Simulation summary

- (111)-oriented ThTl3 surface [Pm-3m]: DFT (r2SCAN) surface energy 0.71 J/m²
- Tl2PbO4 [Pnma], (001) surface: DFT (r2SCAN) surface energy 0.45 J/m²
- (110)-oriented silver metasilicate surface [Cmc21]: DFT (r2SCAN) surface energy 0.45 J/m²
- (101)-oriented LaCoNiAs2 surface [P4/nmm], spin-restricted: DFT (r2SCAN) surface energy 1.18 J/m²
- (111)-oriented HfW7 surface [P4/mmm]: DFT (r2SCAN) surface energy 3.62 J/m²
- (11-20)-oriented cadmium selenide surface [P63mc]: DFT (r2SCAN) surface energy 0.36 J/m²
- TbCu3S3 [R-3], (10-11) surface: DFT (r2SCAN) surface energy 0.58 J/m²
- MgBe2Se3 [Cc], (33-1) surface: DFT (r2SCAN) surface energy 0.50 J/m²